Computed values

Formula	Symmetry	Method	Remark	Energy of mixing from URe2 and ScRe2 in the P63/mmc structure [meV/atom]
Sc3URe8	P3m1	PBEsol	doubtful: the cell and its end members may not have kept one structure	42.73